Simulation summary

HSE06 predicts that triclinic KGaGeSeS3 [P1] has a volume per atom of 28.2 Å³/atom.
HSE06 gives rhombohedral CaCu4P2 [R-3m] a volume per atom of 15.1 Å³/atom.